First-principles data

We ran HSE06 hybrid DFT on BiCu2LiS4 in I-42m, No. 121 (+0.75% biaxial strain in the (001) plane) and found that its E_strained − E_unstrained is 0.378 meV/atom and its average in-plane stress (tensile positive) is 0.393 GPa.
We ran r2SCAN+D3(BJ) on MgZn5Se6 in P3m1 (remark: doubtful: it includes the strain energy of another functional's geometry) and found that its formation enthalpy is -0.92 eV/atom.